Computed values

Q: What does a mean-field microkinetic model on optB88-vdW//rev-vdW-DF2 (worse than guessing on published processes) give for the Mo(CH2CHCHCH2)3/H2O2 thermal ALD process for Mo on Mo(110) (doses: 10 Pa for 2 s then 100 Pa for 10 s, with 5 s purges) (remark: this model missed its lab check; depends on steps whose barriers are unknown; the precursor already loosens a ligand as it lands; the model has no sink for the precursor's carbon, so any that stays limits growth; saturation is unsure, as dense layers rebuild the surface; self-limited growth, with solid MoO2 favoured)?
A: The net Mo atom uptake per ALD cycle at 400 °C is 1.8 atoms/nm².